Crystal  Space group  Case  Theory  Average N binding energy at interstitial sites [eV per atom]  Volume expansion upon N insertion [%]  Number of N atoms inserted per formula unit  Energy above the convex hull of competing phases when fully loaded with nitrogen [meV atom⁻¹]  Magnitude of the volume change per added N atom [Å³]
ReV$_3$  Fm$\bar{3}$m  element: N  r2SCAN meta-GGA  1.18  66.2  4  290  8.9